| Crystal | Method | Remark | sum of migration energy along [001] and any defect formation energy [eV] | sum of migration energy along [3-50] and any defect formation energy [eV] | Change in diffusion activation energy from bulk to boundary (direction of lowest activation energy) [eV] | Minimum Qgb plus segregation energy, relative to lattice diffusion [eV] |
|---|---|---|---|---|---|---|
| F diffusion along the Σ17 (530)[001] symmetric tilt grain boundary in bcc W | r²SCAN | this method missed its lab check | 0.60 | 1.66 | -0.36 | -3.45 |